## LiMnIrO6(11-20) surface [P312, trigonal], 5.0 Å slab
r2SCAN+rVV10 results
remark: doubtful: it includes the strain energy of another functional's geometry
surface energy: 0.9 J/m²